{"formula": "Cd3BaO4", "sg": "Cmmm", "xc": "HSE06 hybrid DFT", "remark": "doubtful", "calculated electronic band gap [eV]": 0.84}
{"formula": "Ga2Al5Sb7", "sg": "R3m", "case": "-1% biaxial strain in the (0001) plane", "xc": "HSE06 hybrid DFT", "calculated Eg (direct) [eV]": 1.422}
{"formula": "indium tantalate", "sg": "Cmcm, no. 63", "case": "-2.4% biaxial strain in the (001) plane", "xc": "r2SCAN meta-GGA", "electron band mass [m₀]": 0.56}
{"formula": "V7Cr", "sg": "I4/mmm, no. 139", "xc": "r2SCAN+rVV10", "V/N [Å^3/atom]": 12.9}
{"formula": "Pb4Zr3O10", "sg": "I4/mmm", "case": "on the lattice of Ba4Zr3O10", "xc": "SCAN+rVV10", "calculated electronic band gap [eV]": 2.36}
{"formula": "ordered Sn0.5Ge0.5Pb2", "sg": "P3m1, no. 156", "xc": "PET-OMAD-S (machine-learned potential)", "bulk modulus K [GPa]": 32}
{"formula": "CuMn2Se4", "sg": "Fd-3m", "case": "spins parallel", "xc": "WC", "remark": "doubtful", "V/N [Å^3/atom]": 20.0}
{"formula": "Na2SrBe2F8", "sg": "R-3m, no. 166", "case": "+3.6% shear strain between [11-20] and [1-100]", "xc": "HSE06 hybrid DFT", "mean nearest-neighbour (NN) spacing [Å]": 1.750, "minimum first-shell distance around Na [Å]": 2.365, "longest Na bond length in the first coordination shell [Å]": 3.062}
{"formula": "IrGe2", "sg": "Fm-3m, no. 225", "xc": "vdW-DF2", "bulk modulus K [GPa]": 114}
{"formula": "LaIrIn2", "sg": "Cmcm, no. 63", "xc": "HSE06 hybrid DFT", "remark": "doubtful: it includes the strain energy of another functional's geometry", "enthalpy of formation [eV per atom]": -0.61}
{"formula": "Y2CoMnCSi2", "sg": "Cm, no. 8", "xc": "r2SCAN meta-GGA", "minimum first-shell distance around Co [Å]": 1.825, "longest Co bond length in the first coordination shell [Å]": 1.825}
{"formula": "AIS", "sg": "R-3m, no. 166", "case": "at 16 GPa", "xc": "HSE06 hybrid DFT", "calculated Eg (direct) [eV]": 0.732, "expt.": "AgInS2 (chalcopyrite, I-42d) at ambient pressure: band gap = 1.9 eV (direct, at unspecified low temperature, electroreflectance)"}
{"formula": "Ga2Sb2NP3", "sg": "P3m1", "case": "on the lattice of Ga2Al2NP3", "xc": "r2SCAN meta-GGA", "mean nearest-neighbour (NN) spacing [Å]": 2.199, "⟨d⟩ from the Sb site to its 4 NNs [Å]": 2.380}
{"formula": "Zn2CrS4", "sg": "P1, no. 1", "xc": "PET-OMat-S (machine-learned potential)", "remark": "not the ground state; doubtful: it includes the strain energy of another functional's geometry", "energy difference ΔE with respect to the I-42m ordered configuration [meV per atom]": 56.65}
{"formula": "CSe2", "sg": "Pnma", "xc": "HSE06 hybrid DFT", "calculated electronic band gap [eV]": 2.69}
{"formula": "ordered Cd0.2Mg0.2Zn0.6O", "sg": "P1, no. 1", "case": "+1.2% uniaxial strain along [010]", "xc": "HSE06 hybrid DFT", "calculated Eg (direct) [eV]": 2.437, "total energy per atom referenced to zero strain [meV per atom]": 0.597, "uniaxial tensile stress (negative in compression) [GPa]": 1.344}
{"formula": "1T-zirconium ditelluride", "case": "+1.2% shear strain between [11-20] and [1-100]", "xc": "optPBE-vdW", "density of electronic states g(E) within roughly 0.2 eV on either side of the Fermi level [states/eV per atom]": 0.305, "mean Fermi speed [10⁵ m/s]": 4.035, "total energy per atom referenced to zero strain [meV per atom]": 0.413, "stress in shear [GPa]": 0.334}
{"formula": "FeCo5Pd", "sg": "R3m", "case": "-0.8% uniaxial strain along [11-20]", "xc": "DFT (PBEsol)", "V/N [Å^3/atom]": 11.2}
{"formula": "ordered LiAl0.5Ga0.5S0.5Se1.5", "sg": "P1, no. 1", "xc": "MS2", "remark": "doubtful: it includes the strain energy of another functional's geometry", "enthalpy of formation [eV per atom]": -1.13}
{"formula": "Cu3SbS4", "sg": "P-43m, no. 215", "case": "-2% biaxial strain in the (110) plane", "xc": "r2SCAN meta-GGA", "density [g cm⁻³]": 4.383, "mean nearest-neighbour (NN) spacing [Å]": 2.391, "longest S bond length in the first coordination shell [Å]": 2.444, "out-of-plane strain ε⊥ for the (110) orientation [%]": 1.202, "expt.": "unstrained Cu3SbS4 (famatinite, I-42m): density = 4.635 g/cm³ (300 K)"}
{"formula": "W2MoCo3", "sg": "Pmm2, no. 25", "case": "-1.2% biaxial strain in the (010) plane", "xc": "HISS", "V/N [Å^3/atom]": 12.6}
{"formula": "NbMoC2", "sg": "P-6m2, no. 187", "xc": "v2-sregTM", "density of electronic states g(E) within roughly 0.2 eV on either side of the Fermi level [states/eV per atom]": 0.525, "mean Fermi speed [10⁵ m/s]": 3.494}
{"formula": "ordered CoNiSn0.5Si0.5", "sg": "Pmc21, no. 26", "xc": "DFT (PBEsol)", "calculated electronic band gap [eV]": 0.00}
{"formula": "platinum(IV) oxide", "sg": "Pa-3, no. 205", "case": "+1.2% biaxial strain in the (111) plane", "xc": "mBEEF", "total energy per atom referenced to zero strain [meV per atom]": 4.540, "average in-plane stress (tensile positive) [GPa]": 6.693}